First-principles data

Q: What does CCSD(T)//ωB97X-D3(BJ) give for the reaction GeOI(g) + e⁻ → GeI(g) + O⁻(g) (remark: not checked against measurements)?
A: The thermochemical threshold at 0 K is 2.82 eV.

Q: What does PBE0-D3(BJ)//ωB97X-D3(BJ) give for dissociative ionization of gas-phase HOBr by electron impact to give OH⁺ + Br + 2e⁻ (remark: not checked against measurements)?
A: The thermochemical threshold at 0 K is 15.00 eV.

Q: What does B2GP-PLYP-D3(BJ)//ωB97X-D3(BJ) give for the gas-phase dissociative electron attachment e⁻ + GaMe2(tBu) → GaMe2 + tBu⁻ (remark: not checked against measurements)?
A: The thermochemical threshold at 0 K is 2.89 eV.

Task: estimate the r2SCAN-D4//ωB97X-D3(BJ) result for the electron-impact fragmentation of VO(OH)3 gas into the cation V(OH)3⁺ and the atomic anion O⁻ (remark: not checked against measurements).
Answer: thermochemical threshold at 0 K 12.49 eV

Q: What does CCSD(T)//ωB97X-D3(BJ) give for the gas-phase dissociative ionization e⁻ + BBr3(SMe2) → BBr2(SMe2) + Br⁺ + 2 e⁻ (remark: not checked against measurements)?
A: The thermochemical threshold at 0 K is 15.60 eV.

Q: What does B2GP-PLYP-D3(BJ)//ωB97X-D3(BJ) give for the gas-phase dissociative ionization e⁻ + In(OEt) → In⁺ + OEt + 2 e⁻ (remark: not checked against measurements; a structure keeps a stray imaginary mode)?
A: The thermochemical threshold at 0 K is 9.21 eV.

Task: estimate the r2SCAN-D4//ωB97X-D3(BJ) result for the gas-phase ion-pair formation e⁻ + RuCl → Ru⁺ + Cl⁻ + e⁻ (remark: not checked against measurements; an atom's spin-orbit lowering may be too small).
Answer: thermochemical threshold at 0 K 7.70 eV

Q: What does CCSD(T)//ωB97X-D3(BJ) give for the process CrO(OH)(g) + e⁻ → Cr(OH)(g) + O⁺(g) + 2e⁻ (remark: not checked against measurements; a large triples correction)?
A: The thermochemical threshold at 0 K is 19.15 eV.

Q: What does ωB97M-V//ωB97X-D3(BJ) give for the capture of a free electron by vapor-phase SiCl3(OCH2CF3) with dissociation to SiCl3⁻ + OCH2CF3 (remark: not checked against measurements)?
A: The thermochemical threshold at 0 K is 2.01 eV.

Q: What does B2GP-PLYP-D3(BJ)//ωB97X-D3(BJ) give for the gas-phase dissociative ionization e⁻ + SiMe3(NEtMe) → SiMe2(NEtMe)⁺ + CH3 + 2 e⁻ (remark: not checked against measurements)?
A: The thermochemical threshold at 0 K is 9.07 eV.

Task: estimate the B2GP-PLYP-D3(BJ)//ωB97X-D3(BJ) result for the dissociative attachment process e + La(SiH3)Cl2 → Cl + La(SiH3)Cl⁻ in the gas phase (remark: not checked against measurements).
Answer: thermochemical threshold at 0 K 3.93 eV

Q: What does PBE0-D3(BJ)//ωB97X-D3(BJ) give for electron ionization of gaseous GaH2(NH2) with neutral loss of GaH2 to leave NH2⁺ and 2 free electrons (remark: not checked against measurements)?
A: The thermochemical threshold at 0 K is 14.95 eV.